Simulation summary

W3Ir (Pm-3n) / WC / DOS within ~0.2 eV of EF 0.943 states/eV per atom
FeSeS (Pmn21) / DFT (r2SCAN) / lowest zone-center optical phonon frequency (negative if imaginary) 165.1 cm-1 / directionally averaged lattice thermal conductivity κL at room temperature 25.17 W m⁻¹ K⁻¹ / isotropic average of the lattice thermal conductivity tensor at room temperature in the absence of isotopic disorder 27.92 W m⁻¹ K⁻¹
Mg2CdHgSe4 (I-4) / DFT-PBEsol / effective mass of electrons 0.12 m0
CaLaZn2As2 (P-3m1) / PET-OMat-S (machine-learned potential) / lowest zone-center optical phonon frequency (negative if imaginary) 89.57 cm-1
zinc-blende CdSe, -1% biaxial strain in the (110) plane / bond-order (force field) / E(ε) − E(0) 1.501 meV atom⁻¹ / average in-plane stress (tensile positive) -0.915 GPa
RhCuTe4 (P2/m) / DFT (r2SCAN) (remark: without LO-TO splitting) / ω_max(Γ) 225 cm-1
D022 NbPd3, +5.4% shear strain between [110] and [001] / DFT (r2SCAN) / DOS within ~0.2 eV of EF 0.449 states/eV per atom / mean magnitude of the group velocity on the Fermi surface 4.757 10⁵ m/s / E(ε) − E(0) 15.67 meV atom⁻¹ / shear stress component 6.095 GPa
SrPdZn3 (I4mm) / hybrid DFT (HSE06) / calculated band gap 0.00 eV
MoSi2-type Ti2Pd (I4/mmm), -2.25% uniaxial strain along [100], other dimensions held / PET-OMAD-S (machine-learned potential) (remark: without LO-TO splitting) / ω_max(Γ) 322 cm-1
SbI3Br2Cl6 (P-1) / r2SCAN+D3(BJ) / mean atomic volume 33.4 Å3/atom
TiNi3 (Pm-3m), on the lattice of TiRh3 / DFT (r2SCAN) (remark: without LO-TO splitting) / ω_max(Γ) 154 cm-1
Sr2BiSbO6 (R-3) / SevenNet-l3i5 (machine-learned potential) / mean atomic volume 15.3 Å3/atom
Pb6CdTe7 (I4/mmm) / DFT-PBEsol / mean atomic volume 32.6 Å3/atom
Cu2Al (Cmc2_1) / LAK / DOS within ~0.2 eV of EF 0.285 states/eV per atom
omega-Zr / DFT (r2SCAN) / product of resistivity and electron mean free path in the ab plane 13.39 10⁻¹⁶ Ω m² / ρλ figure of merit for c-axis transport 14.64 10⁻¹⁶ Ω m²
Zr4AuZn3 (P4/mmm) / DFT-PBEsol / mean atomic volume 18.2 Å3/atom
Be4Si3CN8 (C2), -3.6% uniaxial strain along [001], other dimensions held / DFT (r2SCAN) / E(ε) − E(0) 19.63 meV atom⁻¹ / σ (uniaxial, tension positive) -22.45 GPa
ordered Ge0.375Si0.625 (R3m), -0.8% uniaxial strain along [0001] / PET-OMAD-S (machine-learned potential) / E(ε) − E(0) 0.612 meV atom⁻¹ / σ (uniaxial, tension positive) -1.150 GPa
Li5AgH4At2 (C222) / DSH / calculated band gap 3.49 eV
ordered In0.5Ga0.5As (R-3m) / DFT-PBEsol / E_form -0.09 eV per atom
ordered Ga0.2Al0.8P0.2Sb0.8 (R3m) / r2SCAN+SOC / calculated band gap 0.33 eV
MgAl2TiO6 (R3), -2.4% uniaxial strain along [0001] / AM05 / calculated band gap 3.44 eV
TiTaNb6 (Amm2) / DFT (r2SCAN) / DOS within ~0.2 eV of EF 1.401 states/eV per atom
FeCoSi2 (P4/mmm) / hybrid DFT (HSE06) / elastic stiffness c13 177.2 GPa / elastic stiffness c33 236.4 GPa / elastic stiffness c44 80.23 GPa / largest atomic spin magnetic moment 0.988 μB / VRH Poisson's ratio 0.345 / polycrystalline longitudinal elastic wave velocity vl 6.830 km s⁻¹
CaRh2GaSi (I4mm), at 10 GPa / optB88-vdW / DOS within ~0.2 eV of EF 0.412 states/eV per atom
KSr2O6I (R-3), -0.75% biaxial strain in the (11-20) plane / DFT (r2SCAN) / lowest zone-center optical phonon frequency (negative if imaginary) 88.16 cm-1 / relative permittivity εr (electronic contribution, averaged over directions) 3.089 / directionally averaged long-wavelength refractive index 1.758
YNaOS (R-3m) / DFT-PBEsol / calculated band gap 2.84 eV
AgAs (P-3m1) / hybrid DFT (HSE06) / calculated band gap 0.00 eV
InAl4Sb5 (I-4m2), -1.6% biaxial strain in the (001) plane / DFT (r2SCAN) / mean atomic volume 30.0 Å3/atom
Ba2Te2SeS (P1), -1.2% biaxial strain in the (001) plane / hybrid DFT (HSE06) / lowest zone-center optical phonon frequency (negative if imaginary) 32.93 cm-1
Ca4Po3S (Pm-3m) / DFT-PBEsol / effective mass of electrons 0.33 m0
SiSe2 (I4/mcm) / SCAN (remark: doubtful: it includes the strain energy of another functional's geometry) / ΔE relative to I-42d 2.95 meV atom⁻¹